crystal & case & theory & remark & log10 of the reaction probability per collision from the gas (300 °C) \\
\hline
MoO2Cl2* dissociation to MoOCl2* + O* on Si/Mo(110) with 10.7 Si atoms/nm² & in-plane cell area 1.12 nm² & harmonic transition-state theory on RPBE//rev-vdW-DF2 & the barrier may be too high, as the path starts above the reactants' lowest state; the saddle has no imaginary mode on a rigid slab; the surface itself rearranges; may be too fast, as any rise to the separated fragments isn't counted & -2.9 \\